We ran r2SCAN+rVV10 on the ligand transfer F* + Ga(CH3)3 → CH3* + GaF(CH3)2, which hands CH3 to a top Zr atom (originally bonded to 5 F and 3 O) on fluorinated monoclinic ZrO2(-111), with 18.0 F per nm² (1.33 nm² cell) (remark: the starting site has a lower form; the surface is metastable, as it has a lower form) and found that its length of the new C-Zr bond in the product is 2.21 Å.